* carborundum (SiC) (F-43m), PKA on the C sublattice, bonded to 4 Si, 184-atom cell at 0 K: r2SCAN molecular dynamics (remark: not checked against measurements) average threshold displacement energy for any permanent damage, averaged over 6 random recoil directions 27.9 eV, E_d,min for any persistent damage (lowest of 10 recoil directions) 18.0 eV, mean threshold displacement energy for a Frenkel pair, not necessarily of the struck atom, over 6 random directions 36.1 eV, E_d,min for a Frenkel pair of any atom, not just the primary knock-on atom, over 10 directions tried 18.0 eV